formula, space group, case, method, remark, formation enthalpy [eV]
Nb6Mo5Ge, C2/m, "neutral Ge-on-Mo antisite (site 2 of 3), 24-atom cell, from the pure elements", AM05, doubtful: it includes the strain energy of another functional's geometry, -0.21
AlGaAsSb, No. 115, "neutral v(Al) (next to 4 As), 32-atom simulation cell, with respect to the elemental phases", HSE06 hybrid DFT, doubtful: it includes the strain energy of another functional's geometry, 4.30